Computed values

| Formula | Case | Method | Remark | ¹⁷O quadrupole coupling constant (C_Q) [MHz] |
|---|---|---|---|---|
| amorphous InGaZnO4 (cooled at 3 K/ps) | O atom (bonded to 1 In, 1 Ga and 1 Zn; 2.73 Å from the defect) at an O vacancy (charge 0; the missing O was bonded to 1 In, 1 Ga and 2 Zn; nearest metals Ga at 1.5 Å, Zn at 1.5 Å, In at 2.2 Å, Zn at 2.5 Å and Zn at 3.6 Å) | HSE06 on r²SCAN geometries | such values missed their lab check; a learned potential made the glass | 6.11 |